DFT results

DD-RSH-CAM run on tetragonal AlInP2 in P-4m2, Sb_P finished: r_min(Sb–Al), charge state q = +1 = 2.62 angstrom, magnitude of the Sb displacement from its lattice site for defect charge +1 = 0.07 angstrom, r_min(Sb–Al), charge state q = 0 = 2.60 angstrom, magnitude of the Sb displacement from its lattice site for defect charge 0 = 0.00 angstrom
r2SCAN+rVV10//rev-vdW-DF2 run on H2O* + I* -> HI* + OH* step on the Al-terminated Ni2Al3(10-11) slab (remark: the same calculation in rev-vdW-DF2 missed its lab check; a lower minimum lies just before the saddle) finished: activation energy relative to the separately adsorbed reactants = 0.92 eV
TASK run on near-interface Ga vacancy in a pseudomorphic Al0.25Ga0.75N/GaN(0001) heterostructure, 4.2 Å into the Al0.25Ga0.75N from interface 1, the Ga face, (0001), of GaN against Al0.25Ga0.75N (remark: one site in one model; shallow levels aren't counted; the defect moves or rebonds away from this site) finished: most stable defect charge state with the Fermi energy at the valence-band maximum of GaN = 3 e, stable charge state at the CBM of GaN = -3 e
DFT-PBEsol run on a 5-atom In cluster on hydroxylated monoclinic HfO2(-111), with 2.3 terminal OH and 2.3 bridging OH per nm², lowest form found, unreacted with the surface (remark: the same calculation in r2SCAN+rVV10 missed its lab check) finished: cluster binding energy per atom vs. separated adatoms on the surface (positive = bound) = 0.47 eV, E_(N−1) + E1 − EN (adsorbed clusters and isolated adatom) = 0.72 eV, mean adsorption energy per atom relative to free atoms (positive = exothermic) = 1.88 eV, ΔE of fission into supported clusters of size 3 and 2 = 0.94 eV
hybrid DFT (HSE06) run on monoclinic ZrO2 in P21/c, S_O, charge -1, spin 1/2, on the O site with 3 Zr at a mean 2.09 Å, about C1 symmetry, nucleus: S with 4 Zr at 2.39 to 3.07 Å and 2 O at 2.69 to 2.72 Å, part of the defect, 2.42 Å from the atom with the most spin (remark: the isotropic part lacks core polarization) finished: ³³S principal hyperfine coupling constant of smallest magnitude = -3.64 MHz, intermediate-magnitude principal value of the ³³S hyperfine tensor = -3.92 MHz, largest-magnitude principal component of A(³³S) = -4.34 MHz
LAK on r2SCAN geometries run on underdense amorphous InGaZnO4 of density 5.53 g/cm³, O atom (bonded to 2 In and 1 Ga; 3.04 Å from the defect) at an O vacancy with one H 2.2 Å away (charge -1; as H on metal; the missing O was bonded to 2 In and 1 Ga; the metals nearest to the vacant site are In at 1.4 Å, In at 1.9 Å, Ga at 2.9 Å, Zn at 3.0 Å and Ga at 3.1 Å) (remark: such values missed their lab check; a learned potential made the glass; it may ionize in a larger cell; metals trap two of the electrons, and in HSE06 such forms are almost never as stable as charge +1) finished: ¹⁷O quadrupole coupling C_Q (eQV_zz/h) = 5.27 MHz
all-electron r2SCAN ΔSCF on r2SCAN+rVV10 geometries run on gaseous methyltrioxorhenium (ReO3Me), O atom (bonded to Re; one of 3 alike), free gas-phase molecule (remark: its lab check passed, but lacked some of these elements) finished: ΔEB(O 1s) relative to O bound to 2 H in H2O(g) = -1.66 eV
DFT (r2SCAN) run on 4H-SiC, nearest-neighbor F_C–Al_Si pair, 4H polytype, charge +2, on the C site with 4 Si at 1.89 Å and the Si site with 4 C at 1.89 to 1.90 Å, atom: C with 3 Si at 1.85 to 1.88 Å and 1 Al at 1.93 Å, 1.9 Å from the defect finished: QTAIM atomic charge of C in the ground state = -2.78 e, change in C Bader charge relative to the perfect crystal = -0.05 e